Relaxed structures from a DFT study of these cases:
- an O vacancy with added N near the interface of orthorhombic Hf0.5Zr0.5O2(100) on amorphous Al2O3
- an O vacancy near the interface of orthorhombic Hf0.5Zr0.5O2(100) on amorphous Al2O3

They can include metastable forms and reference structures, such as a clean host or a free molecule. Learned potentials proposed many of the starting structures, and made any amorphous part.

A periodic cell (Al54Hf25NO180Zr25, charge +1), relaxed in r2SCAN:
285
Lattice="11.3069 0 0 0.0483 11.343 0 0 0 24.4208" pbc="T T T"
O 6.199 1.586 0.099
O 7.1 3.965 0.075
O 3.612 8.186 0.109
O 7.497 8.709 0.115
O 4.482 10.769 0.097
O 1.385 3.41 0.171
O 4.681 4.479 0.222
O 8.611 6.13 0.152
O 10.068 10.09 0.372
O 8.942 2.174 0.462
O 11.118 6.453 0.515
O 1.804 10.988 0.525
Zr 6.417 11.088 0.938
Zr 4.134 6.388 1.048
Zr 1.905 1.649 1.142
Zr 8.861 4.268 1.144
Zr 11.089 8.329 1.218
Hf 1.068 5.071 1.415
Hf 9.863 0.623 1.538
Hf 5.536 3.04 1.457
Hf 7.535 7.224 1.496
Hf 3.241 9.733 1.46
O 3.781 1.816 1.808
O 8.164 10.948 1.964
O 10.646 4.025 2.06
O 1.538 8.594 2.058
O 5.92 6.17 2.223
O 9.433 7.929 2.413
O 0.403 1.139 2.495
O 2.789 5.64 2.527
O 5.079 10.215 2.478
O 7.305 3.414 2.57
O 6.061 1.214 2.699
O 3.857 8 2.728
O 1.625 3.395 2.783
O 8.364 5.678 2.785
O 10.572 10.276 2.843
O 0.365 6.398 3.1
O 7.085 8.541 3.109
O 2.635 10.938 3.126
O 9.382 1.762 3.206
O 4.869 3.936 3.219
Zr 4.343 0.648 3.717
Zr 8.797 9.669 3.696
Zr 11.137 2.897 3.775
Zr 2.106 7.432 3.78
Zr 6.581 5.136 3.857
Hf 7.546 1.854 4.066
Hf 3.063 4.09 4.108
Hf 9.87 6.382 4.063
Hf 5.314 8.666 4.085
Hf 0.794 10.904 4.089
O 3.159 2.022 4.629
O 0.927 8.864 4.637
O 7.699 11.121 4.622
O 9.989 4.348 4.652
O 5.423 6.622 4.691
O 0.14 1.284 5.133
O 2.401 5.83 5.13
O 9.202 8.106 5.09
O 4.676 10.402 5.141
O 6.926 3.543 5.194
O 5.788 1.317 5.361
O 1.296 3.559 5.404
O 8.081 5.845 5.373
O 3.536 8.142 5.376
O 10.347 10.382 5.413
O 8.833 2.033 5.82
O 4.328 4.293 5.843
O 11.113 6.573 5.811
O 6.603 8.857 5.812
O 2.068 11.08 5.85
Zr 1.944 1.795 6.403
Zr 8.739 4.099 6.4
Zr 4.218 6.375 6.398
Zr 10.997 8.64 6.38
Zr 6.502 10.917 6.378
Hf 9.977 0.63 6.705
Hf 5.492 2.887 6.736
Hf 0.953 5.151 6.713
Hf 7.754 7.432 6.704
Hf 3.254 9.706 6.745
O 6.077 6.261 7.244
O 3.786 1.707 7.302
O 10.574 3.989 7.292
O 1.525 8.589 7.293
O 8.32 10.817 7.288
O 0.451 1.111 7.745
O 2.72 5.661 7.715
O 7.26 3.422 7.774
O 9.517 7.962 7.768
O 5.051 10.208 7.841
O 6.159 1.159 8.014
O 1.603 3.391 8.048
O 8.452 5.684 7.987
O 3.893 7.956 7.985
O 10.655 10.203 8.008
O 9.398 1.774 8.469
O 4.895 3.989 8.488
O 0.357 6.291 8.459
O 7.158 8.513 8.46
O 2.689 10.796 8.54
Zr 4.401 0.607 9.042
Zr 11.085 2.889 9.042
Zr 6.626 5.179 9.009
Zr 2.099 7.389 8.988
Zr 8.86 9.72 9.04
Hf 3.088 4.029 9.344
Hf 0.8 10.839 9.283
Hf 7.599 1.899 9.399
Hf 9.864 6.412 9.359
Hf 5.367 8.608 9.386
O 5.368 6.566 9.821
O 3.185 1.982 9.919
O 0.921 8.818 9.94
O 7.737 11.19 9.935
O 10.042 4.391 9.993
O 2.418 5.74 10.242
O 0.164 1.214 10.314
O 7.013 3.62 10.367
O 9.264 8.143 10.438
O 8.046 5.919 10.549
O 3.504 8.067 10.618
O 4.702 10.372 10.635
O 10.31 10.447 10.614
O 5.766 1.385 10.665
O 1.287 3.509 10.719
O 6.699 8.905 11.001
O 8.892 2.053 11.152
O 4.33 4.229 11.213
O 11.096 6.638 11.216
O 2.011 10.927 11.214
Zr 1.873 1.616 11.499
Zr 4.121 6.271 11.6
Zr 8.617 4.201 11.669
Zr 11.017 8.777 11.652
Zr 6.62 10.918 11.659
Hf 0.817 5.093 11.902
Hf 7.817 7.467 11.955
Hf 3.244 9.547 11.986
Hf 10.063 0.682 12.142
Hf 5.333 2.735 12.221
O 5.925 6.686 12.381
O 3.401 1.977 12.744
O 10.454 4.155 12.664
O 2.38 5.999 12.724
O 8.511 10.81 12.682
O 1.51 8.563 12.788
O 0.438 1.676 12.947
O 7.112 3.369 12.984
O 8.307 5.777 13.138
O 11.136 10.362 13.135
O 5.966 0.898 13.156
O 9.557 8.12 13.168
O 3.909 7.82 13.349
O 6.082 9.809 13.547
N 7.12 8.676 13.71
O 9.472 1.971 13.883
O 1.378 3.934 13.878
O 3.084 10.359 13.873
Al 10.987 3.009 13.954
Al 5.609 7.561 13.994
O 4.413 3.77 14.126
Al 2.168 7.185 14.06
Al 8.767 9.625 14.065
Al 2.87 2.907 14.159
Al 1.28 9.936 14.194
Al 7.932 2.643 14.353
O 0.328 6.424 14.495
Al 6.405 0.146 14.736
Al 7.723 5.611 14.787
O 5.966 5.96 14.841
Al 10.154 7.359 14.751
Al 4.469 5.089 15.246
Al 4.189 9.822 15.201
O 2.801 5.835 15.32
O 1.738 8.459 15.283
O 7.954 10.633 15.297
O 6.965 1.699 15.409
O 8.154 4.039 15.429
Al 0.989 4.992 15.408
O 10.125 9.043 15.399
O 2.285 2.154 15.535
O 10.843 3.872 15.602
O 5.155 8.339 15.569
O 0.85 10.982 15.628
O 8.873 6.612 15.719
O 5.117 11.207 15.833
Al 1.655 0.952 16.53
Al 11.061 9.981 16.588
Al 9.413 3.898 16.701
O 3.218 9.96 16.663
O 4.425 4.834 16.991
Al 2.23 8.613 17.006
Al 8.244 10.274 16.984
Al 7.325 1.914 17.104
Al 6.104 8.101 17.068
O 1.2 5.246 17.226
O 9.085 2.241 17.279
O 7.846 8.597 17.323
O 6.647 6.41 17.449
Al 2.944 5.646 17.55
O 9.848 10.846 17.479
Al 4.366 11.046 17.536
O 7.296 0.253 17.748
Al 8.558 6.857 17.677
O 2.829 0.738 17.849
O 0.45 1.36 17.772
O 6.474 3.181 17.804
O 3.135 7.366 17.802
O 0.734 9.157 17.813
Al 5.951 4.8 17.915
O 9.025 5.051 17.979
O 5.362 9.42 17.952
O 10.331 7.154 18.245
Al 10.089 1.132 18.288
Al 0.218 5.86 18.59
O 5.077 0.322 19.03
Al 1.651 1.11 19.177
Al 0.037 8.338 19.303
O 3.122 5.353 19.351
Al 6.905 0.121 19.461
O 1.222 7.01 19.48
Al 5.022 9.216 19.639
O 5.866 4.901 19.674
O 7.991 6.793 19.711
O 10.21 2.156 19.783
O 1.687 2.862 19.752
O 10.868 4.761 19.794
Al 3.067 7.249 19.798
O 8.831 0.206 19.945
O 5.013 7.473 19.875
O 3.239 9.204 19.864
Al 9.055 5.138 19.967
O 0.533 11.196 19.976
O 9.821 8.906 20.136
O 8.118 3.714 20.323
Al 3.066 3.881 20.276
Al 6.315 6.429 20.336
O 6.834 1.628 20.38
O 4.46 2.833 20.365
Al 0.099 3.226 20.425
O 6.444 10.032 20.362
O 2.76 0.55 20.508
Al 4.437 1.083 20.467
Al 6.284 3.366 20.525
Al 8.617 1.999 20.633
Al 2.055 10.249 20.75
Al 10.262 10.592 20.658
O 0.818 8.949 20.968
Al 8.903 7.7 21.145
O 9.315 5.998 21.576
O 3.034 7.181 21.808
O 4.997 0.299 21.977
O 2.525 4.304 21.957
O 7.738 8.703 22.045
O 0.226 2.773 22.13
O 6.411 6.243 22.077
Al 6.32 10.311 22.111
O 6.25 3.503 22.318
O 8.756 2.061 22.397
O 0.463 6.359 22.44
Al 0.271 8.118 22.408
O 2.771 10.11 22.425
O 10.289 10.582 22.407
O 5.289 8.901 22.542
Al 2.123 5.91 22.649
Al 3.586 8.567 22.804
Al 1.799 2.99 22.929
O 9.867 7.998 22.907
Al 3.637 0.145 23.119
Al 6.577 7.779 23.104
Al 10.055 6.009 23.295
O 2.733 1.607 23.399
Al 7.331 2.477 23.436
Al 10.192 2.476 23.412
Al 6.048 4.972 23.413
Al 8.841 9.59 23.405
O 7.439 10.887 23.378
O 10.028 4.23 23.776
O 0.813 8.946 23.829
Al 0.244 10.689 23.817
O 11.14 1.109 24.238
O 5.912 6.686 24.331
O 2.405 5.845 24.379

A periodic cell (Al54Hf25NO180Zr25, charge +2, net moment 1 μB), relaxed in r2SCAN:
285
Lattice="11.3069 0 0 0.0483 11.343 0 0 0 24.4208" pbc="T T T"
O 6.203 1.586 0.101
O 7.103 3.967 0.083
O 8.613 6.129 0.15
O 3.622 8.188 0.108
O 7.494 8.716 0.111
O 4.488 10.771 0.088
O 1.39 3.411 0.18
O 4.687 4.482 0.221
O 10.073 10.092 0.375
O 8.942 2.173 0.459
O 11.12 6.453 0.517
O 1.805 10.988 0.528
Zr 6.421 11.086 0.936
Zr 4.139 6.388 1.046
Zr 1.911 1.647 1.143
Zr 8.867 4.268 1.143
Zr 11.094 8.33 1.219
Hf 1.073 5.072 1.416
Hf 9.866 0.624 1.534
Hf 5.541 3.04 1.453
Hf 7.537 7.223 1.488
Hf 3.244 9.735 1.453
O 3.788 1.815 1.811
O 8.169 10.948 1.964
O 10.65 4.03 2.068
O 1.544 8.595 2.061
O 5.924 6.173 2.225
O 9.436 7.926 2.406
O 0.405 1.138 2.494
O 2.795 5.638 2.528
O 5.081 10.213 2.47
O 7.31 3.411 2.57
O 6.069 1.211 2.699
O 3.861 7.998 2.728
O 1.631 3.392 2.784
O 8.369 5.678 2.784
O 10.576 10.273 2.846
O 0.373 6.401 3.101
O 7.089 8.544 3.099
O 2.64 10.943 3.12
O 9.387 1.764 3.205
O 4.877 3.935 3.219
Zr 4.348 0.647 3.705
Zr 8.798 9.665 3.686
Zr 11.142 2.893 3.771
Zr 6.591 5.129 3.847
Zr 2.111 7.432 3.775
Hf 7.553 1.849 4.059
Hf 3.07 4.087 4.098
Hf 9.878 6.377 4.055
Hf 5.321 8.662 4.071
Hf 0.8 10.901 4.081
O 3.17 2.024 4.627
O 0.941 8.864 4.642
O 7.714 11.121 4.621
O 9.998 4.345 4.66
O 5.444 6.62 4.698
O 0.146 1.278 5.131
O 2.413 5.826 5.128
O 9.214 8.099 5.076
O 4.684 10.395 5.123
O 6.935 3.535 5.191
O 5.794 1.311 5.362
O 1.301 3.555 5.402
O 8.084 5.837 5.37
O 3.547 8.133 5.382
O 10.358 10.377 5.424
O 8.846 2.03 5.823
O 4.34 4.294 5.846
O 11.13 6.571 5.812
O 6.621 8.858 5.798
O 2.083 11.08 5.839
Zr 1.955 1.786 6.387
Zr 8.745 4.089 6.389
Zr 4.229 6.37 6.386
Zr 11.008 8.637 6.377
Zr 6.505 10.909 6.364
Hf 9.983 0.621 6.703
Hf 5.492 2.877 6.725
Hf 0.978 5.152 6.696
Hf 7.764 7.429 6.678
Hf 3.268 9.708 6.727
O 3.79 1.707 7.296
O 10.583 4.016 7.313
O 6.075 6.271 7.267
O 1.541 8.594 7.304
O 8.318 10.826 7.298
O 0.454 1.108 7.74
O 2.74 5.663 7.713
O 9.521 7.944 7.729
O 7.252 3.42 7.769
O 5.058 10.203 7.805
O 6.153 1.157 8.026
O 1.621 3.389 8.034
O 8.456 5.663 7.971
O 3.924 7.957 8.01
O 10.643 10.198 8.036
O 7.17 8.51 8.448
O 9.396 1.792 8.476
O 4.898 3.985 8.502
O 0.41 6.295 8.466
O 2.692 10.799 8.515
Zr 4.401 0.58 9.031
Zr 11.109 2.88 9.019
Zr 6.611 5.175 8.994
Zr 2.147 7.405 8.98
Zr 8.819 9.739 9.048
Hf 3.09 4.01 9.332
Hf 9.9 6.385 9.273
Hf 0.818 10.816 9.276
Hf 7.587 1.891 9.384
Hf 5.394 8.586 9.402
O 3.199 1.979 9.914
O 5.373 6.547 9.9
O 0.945 8.795 9.939
O 10.127 4.397 10.038
O 7.743 11.22 9.96
O 2.473 5.748 10.236
O 0.164 1.194 10.299
O 9.383 8.136 10.337
O 6.998 3.612 10.368
O 8.093 5.901 10.491
O 4.761 10.322 10.52
O 5.732 1.357 10.717
O 1.311 3.488 10.7
O 3.514 8.088 10.707
O 10.36 10.425 10.665
O 6.864 8.916 10.975
O 8.883 2.081 11.146
O 2.081 10.903 11.203
O 4.346 4.249 11.293
O 11.032 6.623 11.268
Zr 1.891 1.563 11.484
Zr 8.607 4.191 11.646
Zr 3.982 6.26 11.62
Zr 11.101 8.73 11.627
Zr 6.545 10.895 11.699
Hf 8.045 7.445 11.809
Hf 0.701 5.001 11.891
Hf 10.025 0.703 12.05
Hf 3.405 9.613 12.126
Hf 5.343 2.723 12.245
O 6.051 6.844 12.311
O 8.48 10.76 12.636
O 3.428 1.875 12.736
O 10.401 4.079 12.707
O 2.231 5.965 12.695
O 0.414 1.611 12.906
O 1.45 8.569 12.855
O 7.098 3.453 13.003
O 8.33 5.766 13.089
O 6.239 0.975 13.208
N 6.576 7.736 13.238
O 9.489 8.187 13.214
O 5.146 9.999 13.223
O 10.941 10.343 13.302
O 3.782 7.627 13.445
O 9.456 1.897 13.876
O 1.351 3.853 13.857
O 2.821 10.45 13.921
Al 10.979 2.919 13.973
Al 9.278 9.882 14.019
Al 2.824 2.785 14.144
Al 2.026 7.126 14.081
O 4.386 3.612 14.17
Al 7.944 2.653 14.324
Al 1.182 9.882 14.281
Al 5.239 7.448 14.375
O 0.245 6.368 14.525
Al 7.66 5.606 14.725
Al 6.502 0.239 14.798
Al 10.082 7.343 14.779
O 5.817 5.836 14.857
Al 4.218 10.051 15.003
O 7.929 10.427 15.16
Al 4.363 4.897 15.307
O 2.749 5.736 15.297
O 1.673 8.392 15.339
O 8.175 4.062 15.392
Al 0.963 4.924 15.419
O 7.111 1.705 15.48
O 2.226 2.098 15.544
O 10.195 9.009 15.466
O 10.837 3.799 15.614
O 5.25 8.547 15.647
O 8.74 6.658 15.69
O 0.783 10.954 15.694
O 5.158 11.326 15.811
O 3.264 9.997 16.534
Al 1.619 0.903 16.566
Al 9.4 3.889 16.703
Al 11.087 9.934 16.7
Al 8.247 10.239 16.926
O 4.35 4.774 17.05
Al 2.299 8.652 16.993
Al 7.35 1.931 17.176
O 1.174 5.226 17.237
Al 6.079 8.151 17.183
O 9.09 2.259 17.356
O 7.821 8.607 17.382
O 6.579 6.433 17.458
O 9.824 10.832 17.464
Al 4.368 11.055 17.517
Al 2.899 5.644 17.605
O 7.299 0.222 17.699
Al 8.532 6.868 17.689
O 0.431 1.334 17.815
O 6.471 3.223 17.775
O 3.167 7.366 17.781
O 2.805 0.69 17.87
Al 5.904 4.818 17.935
O 0.823 9.181 17.888
O 9.04 5.081 17.955
O 5.312 9.47 18.015
O 10.33 7.199 18.21
Al 10.072 1.107 18.348
Al 0.179 5.873 18.57
O 5.095 0.396 18.991
Al 1.644 1.111 19.203
Al 0.065 8.338 19.328
Al 6.9 0.125 19.425
O 3.128 5.371 19.389
O 1.224 6.99 19.464
O 5.862 4.904 19.691
O 7.997 6.792 19.702
Al 5.009 9.226 19.701
O 10.231 2.168 19.822
O 1.699 2.872 19.761
O 10.857 4.777 19.792
Al 3.065 7.251 19.824
O 8.865 0.222 19.89
O 5.028 7.48 19.875
O 3.233 9.195 19.892
Al 9.055 5.147 19.979
O 0.536 11.194 20.013
O 9.835 8.906 20.143
O 6.864 1.635 20.348
O 8.12 3.727 20.318
Al 3.077 3.886 20.297
Al 6.322 6.431 20.345
O 4.471 2.842 20.378
Al 0.113 3.252 20.436
O 6.443 10.063 20.363
O 2.77 0.549 20.516
Al 4.441 1.093 20.453
Al 6.291 3.369 20.536
Al 8.632 2.017 20.634
Al 10.261 10.593 20.667
Al 2.051 10.252 20.766
O 0.832 8.93 20.98
Al 8.91 7.709 21.154
O 9.311 6.006 21.581
O 3.039 7.183 21.814
O 5.005 0.314 21.969
O 2.538 4.308 21.973
O 7.739 8.714 22.039
O 0.239 2.792 22.14
O 6.42 6.248 22.081
Al 6.328 10.331 22.114
O 6.268 3.501 22.325
O 8.763 2.061 22.396
O 0.464 6.355 22.443
Al 0.272 8.112 22.419
O 2.771 10.119 22.435
O 10.28 10.582 22.412
O 5.289 8.911 22.52
Al 2.126 5.913 22.657
Al 3.587 8.575 22.807
Al 1.809 2.996 22.94
O 9.867 8.001 22.911
Al 3.647 0.156 23.113
Al 6.576 7.789 23.101
Al 10.056 6.008 23.3
O 2.74 1.612 23.409
Al 7.347 2.474 23.447
Al 10.202 2.478 23.409
Al 6.058 4.974 23.416
Al 8.844 9.596 23.408
O 7.447 10.896 23.379
O 10.029 4.23 23.779
O 0.817 8.947 23.833
Al 0.249 10.69 23.819
O 11.144 1.11 24.236
O 5.916 6.693 24.331
O 2.407 5.85 24.385

A periodic cell (Al54Hf25NO180Zr25, charge +2, net moment 1 μB), relaxed in r2SCAN:
285
Lattice="11.3069 0 0 0.0483 11.343 0 0 0 24.4208" pbc="T T T"
O 7.137 4.012 -0.001
O 6.204 1.629 0.07
O 3.636 8.171 0.114
O 7.577 8.66 0.103
O 4.484 10.793 0.102
O 1.393 3.398 0.168
O 4.68 4.508 0.199
O 8.771 6.14 0.215
O 10.077 10.102 0.367
O 9.003 2.167 0.515
O 11.043 6.45 0.461
O 1.796 10.963 0.529
Zr 6.428 11.125 0.929
Zr 1.91 1.626 1.127
Zr 4.151 6.392 1.064
Zr 8.872 4.195 1.166
Zr 11.08 8.449 1.287
Hf 5.523 3.048 1.448
Hf 9.879 0.619 1.54
Hf 1.092 5.025 1.459
Hf 7.537 7.229 1.534
Hf 3.266 9.73 1.459
O 3.786 1.834 1.793
O 8.177 10.939 1.967
O 10.655 4.041 2.079
O 1.555 8.591 2.063
O 5.91 6.179 2.241
O 9.447 7.903 2.421
O 0.411 1.125 2.501
O 7.301 3.401 2.537
O 2.814 5.623 2.533
O 5.101 10.206 2.47
O 6.063 1.218 2.681
O 3.861 7.996 2.734
O 1.629 3.393 2.784
O 8.357 5.662 2.788
O 10.612 10.209 2.823
O 0.373 6.391 3.071
O 7.101 8.53 3.107
O 2.65 10.939 3.113
O 9.393 1.752 3.218
O 4.878 3.93 3.215
Zr 4.355 0.638 3.718
Zr 8.808 9.661 3.715
Zr 11.145 2.877 3.799
Zr 2.112 7.42 3.792
Zr 6.583 5.125 3.872
Hf 7.553 1.835 4.066
Hf 3.079 4.074 4.122
Hf 9.879 6.357 4.072
Hf 5.32 8.656 4.093
Hf 0.817 10.893 4.1
O 3.168 2.012 4.624
O 0.943 8.854 4.64
O 7.705 11.109 4.616
O 9.997 4.328 4.656
O 5.442 6.615 4.702
O 0.145 1.268 5.138
O 2.408 5.815 5.13
O 9.21 8.088 5.085
O 4.678 10.389 5.126
O 6.936 3.522 5.179
O 5.796 1.299 5.359
O 1.305 3.542 5.409
O 8.092 5.826 5.383
O 3.55 8.125 5.382
O 10.351 10.369 5.408
O 8.837 2.012 5.825
O 4.346 4.287 5.838
O 11.13 6.561 5.799
O 6.619 8.849 5.804
O 2.077 11.07 5.836
Zr 1.945 1.78 6.416
Zr 8.741 4.075 6.415
Zr 4.221 6.364 6.411
Zr 11 8.627 6.396
Zr 6.498 10.9 6.389
Hf 9.974 0.608 6.725
Hf 5.488 2.865 6.738
Hf 0.965 5.139 6.721
Hf 7.757 7.416 6.709
Hf 3.253 9.693 6.748
O 3.783 1.7 7.295
O 10.578 3.986 7.302
O 6.074 6.253 7.252
O 1.532 8.572 7.293
O 8.312 10.807 7.299
O 2.73 5.651 7.718
O 0.448 1.101 7.75
O 7.25 3.404 7.765
O 9.517 7.941 7.754
O 5.046 10.194 7.811
O 6.143 1.147 8.029
O 8.441 5.663 7.997
O 3.902 7.952 8.011
O 10.64 10.196 8.034
O 1.607 3.382 8.054
O 9.39 1.767 8.481
O 4.888 3.97 8.488
O 0.376 6.282 8.45
O 7.155 8.504 8.467
O 2.677 10.794 8.514
Zr 6.6 5.159 9.009
Zr 2.119 7.381 9.012
Zr 4.386 0.577 9.052
Zr 11.098 2.866 9.053
Zr 8.825 9.715 9.078
Hf 9.886 6.386 9.33
Hf 0.811 10.814 9.305
Hf 7.587 1.87 9.403
Hf 3.089 4.002 9.365
Hf 5.371 8.585 9.411
O 5.361 6.543 9.84
O 3.175 1.958 9.933
O 0.914 8.795 9.921
O 10.056 4.373 10.002
O 7.711 11.189 9.955
O 2.435 5.724 10.249
O 0.158 1.19 10.327
O 7.004 3.6 10.364
O 9.293 8.107 10.403
O 4.725 10.331 10.529
O 8.052 5.901 10.551
O 5.73 1.359 10.719
O 1.293 3.473 10.728
O 3.502 8.063 10.68
O 10.323 10.421 10.66
O 6.803 8.912 11.03
O 8.875 2.053 11.157
O 4.349 4.232 11.227
O 11.098 6.611 11.192
O 2.057 10.905 11.215
Zr 1.878 1.558 11.539
Zr 4.076 6.269 11.643
Zr 11.045 8.726 11.645
Zr 8.611 4.171 11.671
Zr 6.526 10.891 11.709
Hf 0.781 5.046 11.897
Hf 7.876 7.398 11.903
Hf 10.006 0.672 12.111
Hf 3.374 9.552 12.118
Hf 5.333 2.746 12.233
O 5.907 6.877 12.339
O 8.438 10.764 12.641
O 10.43 4.123 12.674
O 2.312 5.965 12.728
O 3.425 1.962 12.766
O 1.455 8.59 12.816
O 0.386 1.61 12.95
O 7.094 3.414 12.99
O 8.275 5.76 13.122
O 9.615 8.069 13.14
O 6.126 0.927 13.233
O 5.212 9.778 13.197
O 10.893 10.317 13.294
O 3.786 7.71 13.451
O 9.416 1.977 13.897
O 1.36 3.875 13.882
Al 5.568 7.76 13.886
O 2.859 10.459 13.898
Al 10.963 2.969 13.958
N 7.435 8.521 13.965
Al 9.051 9.764 14.043
O 4.411 3.819 14.104
Al 2.083 7.166 14.078
Al 2.891 2.914 14.175
Al 1.177 9.924 14.236
Al 7.917 2.731 14.378
O 0.292 6.377 14.492
Al 7.661 5.704 14.776
O 5.915 6.087 14.78
Al 10.158 7.362 14.77
Al 6.487 0.347 14.86
Al 4.252 9.979 14.978
Al 4.461 5.165 15.203
O 2.752 5.81 15.342
O 1.603 8.432 15.31
O 8 10.712 15.254
O 8.118 4.139 15.433
Al 0.973 4.957 15.412
O 6.963 1.869 15.523
O 5.358 8.548 15.472
O 10.13 9.036 15.466
O 2.358 2.152 15.567
O 10.819 3.858 15.594
O 8.852 6.652 15.72
O 0.801 10.996 15.671
O 5.141 11.302 15.801
Al 1.677 0.941 16.517
O 3.295 9.92 16.498
Al 9.393 3.976 16.675
Al 11.084 9.965 16.656
O 4.452 4.875 16.95
Al 6.15 8.16 17.016
Al 2.262 8.637 16.96
Al 8.281 10.326 16.961
Al 7.328 1.993 17.218
O 1.179 5.218 17.231
O 9.087 2.322 17.276
O 7.877 8.659 17.325
O 6.655 6.465 17.418
Al 2.931 5.642 17.503
O 9.875 10.899 17.506
Al 4.372 10.998 17.482
Al 8.564 6.905 17.688
O 7.334 0.293 17.759
O 2.806 0.617 17.846
O 0.502 1.435 17.759
O 3.12 7.364 17.776
Al 5.943 4.868 17.914
O 0.793 9.175 17.856
O 5.346 9.41 17.929
O 6.46 3.225 17.964
O 8.995 5.091 17.979
Al 10.148 1.223 18.194
O 10.352 7.162 18.239
Al 0.221 5.848 18.597
O 5.08 0.302 18.987
Al 1.672 1.086 19.18
O 3.119 5.339 19.316
Al 0.071 8.334 19.318
Al 6.904 0.089 19.469
O 1.223 6.98 19.506
Al 4.99 9.22 19.613
O 5.86 4.967 19.673
O 7.988 6.827 19.702
O 10.177 2.081 19.777
O 1.675 2.837 19.766
O 10.844 4.718 19.766
Al 3.066 7.233 19.771
O 3.217 9.194 19.846
Al 9.034 5.122 19.937
O 4.987 7.485 19.881
O 0.543 11.192 19.983
O 8.732 0.144 20.088
O 9.847 8.908 20.122
O 4.446 2.834 20.3
O 8.118 3.684 20.304
Al 3.05 3.876 20.259
Al 6.314 6.48 20.341
Al 4.471 1.082 20.435
O 6.784 1.621 20.368
Al 0.069 3.179 20.403
Al 6.265 3.379 20.41
O 6.4 10.008 20.355
O 2.788 0.539 20.512
Al 8.577 1.951 20.643
Al 2.06 10.244 20.748
Al 10.249 10.601 20.652
O 0.84 8.934 20.984
Al 8.913 7.714 21.128
O 9.304 5.982 21.544
O 3.043 7.16 21.829
O 5.016 0.303 21.971
O 2.517 4.289 21.96
O 7.741 8.732 22.027
O 0.199 2.748 22.117
O 6.425 6.283 22.08
Al 6.333 10.3 22.102
O 6.187 3.55 22.241
O 8.706 2.063 22.416
O 0.464 6.343 22.449
Al 0.271 8.113 22.412
O 2.775 10.096 22.433
O 10.312 10.571 22.408
O 5.302 8.906 22.582
Al 2.128 5.893 22.659
O 9.861 7.987 22.848
Al 3.599 8.554 22.802
Al 1.776 2.965 22.913
Al 3.651 0.142 23.095
Al 6.603 7.799 23.116
Al 10.073 5.961 23.216
Al 7.231 2.534 23.326
O 2.717 1.586 23.394
Al 10.171 2.453 23.409
Al 6.035 4.998 23.37
Al 8.855 9.582 23.386
O 7.431 10.866 23.406
O 10.023 4.206 23.761
Al 0.263 10.686 23.797
O 0.79 8.913 23.859
O 11.154 1.099 24.228
O 2.341 5.871 24.414
O 5.987 6.681 24.356
